DFT results

| Formula | Symmetry | Case | measured | Theory | Remark | Result |
|---|---|---|---|---|---|---|
| TiV2MoS6 | R3 | - | - | r²SCAN | - | density 4.436 g/cm³; mean nearest-neighbour distance 2.367 Å; cell length a 5.796 Å; c-axis lattice parameter 16.91 Å; average S-site bond length (4 nearest neighbors) 2.398 Å |
| AsP3Te6 | Cm, No. 8 | - | - | mBEEF | doubtful: the gap is so narrow that the bands may be inverted | harmonic average of the effective mass of holes over crystal directions 0.145 mₑ |
| Mo3Cu | Pm-3n | on the lattice of Mo3Al | - | AM05 | doubtful: the average over energy may be far from the value at the Fermi level itself, and can even change the other way | electronic density of states near the Fermi level (within about 0.2 eV) 0.817 states/eV per atom |
| Y3BiO7 | Cmcm, No. 63 | - | - | BLYP | doubtful: it includes the strain energy of another functional's geometry | formation energy from the elements -2.85 eV per atom |
| Ga2S2Se | Cc | -3% biaxial strain in the (001) plane, other dimensions held | - | rSCAN | - | calculated direct band gap 2.188 eV |
| BeCdO2 | Pmn21, No. 31 | - | - | PBEsol+D3(BJ)-ATM | - | lowest optical-branch frequency at the BZ center (negative for an imaginary mode) 67.63 cm^-1; one-third of the trace of the high-frequency dielectric tensor 4.981; static refractive index n(0) averaged over directions 2.232 |
| Te2Se | R3m, No. 160 | (0001)-plane biaxial strain: -1% | - | r²SCAN0 | - | calculated energy gap 1.42 eV |
| AgAlSe2O8 | C2/m | - | - | r²SCAN | doubtful | harmonic average of the effective mass of holes over crystal directions 5.350 mₑ |
| FeTaO4 | I-4m2, No. 119 | (001)-plane biaxial strain: -1.2% | unstrained FeTaO4 (P42/mnm): ordered moment 2.96 μB (for Fe, 77 K) | PBEsol | doubtful: the result may have an error that comes from the set-up or the analysis | largest local spin magnetic moment μ_spin 3.593 μ_B |
| ordered PbS0.25Te0.75 | R-3m, No. 166 | - | - | HSE06 | - | calculated energy gap 1.03 eV |
| TiIrSi2 | Pmn21 | - | - | HSE06 | - | electronic density of states near the Fermi level (within about 0.2 eV) 0.351 states/eV per atom |
| BaLaTe2 | R-3m, No. 166 | - | - | MACE-MPA-0 (machine-learned potential) | - | lowest optical-branch frequency at the BZ center (negative for an imaginary mode) 78.58 cm^-1 |
| ordered Mg0.75Zn0.25O | Pm, No. 6 | - | - | r²SCAN+D3(BJ)-ATM | - | lowest optical-branch frequency at the BZ center (negative for an imaginary mode) 121.2 cm^-1; one-third of the trace of the high-frequency dielectric tensor 3.086; static refractive index n(0) averaged over directions 1.757 |
| ScIn2 | P6/mmm, No. 191 | - | - | r²SCAN | - | density 6.668 g/cm³; mean nearest-neighbour distance 2.979 Å; cell length a 4.906 Å; c-axis lattice parameter 3.281 Å; average In-site bond length (3 nearest neighbors) 2.832 Å |
| Na2TlNbO4 | I-42m, No. 121 | ε_biax = -3% in the (001) plane, all other strains zero | - | GAM | - | static εr 16.8 |
| Sc2SbAsO6 | R3m, No. 160 | - | - | PBEsol | - | volume per atom 14.5 A^3/atom |
| NbRh5 | Cmmm | - | - | PBEsol | - | bulk modulus B 281 GPa |
| CoAl7 | Fm-3m, No. 225 | - | - | HSE06 | doubtful: a missing or small moment may come from starting with too little spin, or none | volume per atom 14.8 A^3/atom |
| wurtzite CdSe | P63mc, No. 186 | - | thermal conductivity 6.2 W/(m K) (wurtzite, single crystal), thermal conductivity 6.2 W/(m K) (hexagonal, point group 6mm, single crystal, in the basal plane, 293 K), thermal conductivity 6.9 W/(m K) (hexagonal, single crystal, along c, undoped) | PET-MAD-S 1.6 (machine-learned potential) | - | lattice thermal conductivity (κxx + κyy + κzz)/3 at 300 K 7.361 W/mK; κL (⊥ c, 300 K) 6.899 W/mK; c-axis component of the lattice thermal conductivity tensor at 300 K 8.283 W/mK; orientation-averaged phonon thermal conductivity at 300 K for isotopically pure material 7.528 W/mK |
| 3R-WS2 | R3m, No. 160 | (0001)-plane biaxial strain: -2.4% | unstrained WS2 (3R, R3m): smallest direct gap 2.06 eV (77 K, A exciton transition energy, exciton binding not added) | PBEsol | - | calculated direct band gap 2.296 eV |
| Hf2WS3Se3 | P3m1, No. 156 | - | - | vdW-DF-C09 | - | calculated energy gap 0.00 eV |
| SnCd2SSe2 | P3m1, No. 156 | - | - | HSE06 | - | calculated energy gap 0.33 eV |
| Zr2WTa3 | R-3m, No. 166 | - | - | r²SCAN+rVV10+SOC | - | electronic density of states near the Fermi level (within about 0.2 eV) 1.353 states/eV per atom |
| AsNO | I212121, No. 24 | - | - | vdW-DF2 | - | calculated direct band gap 2.192 eV |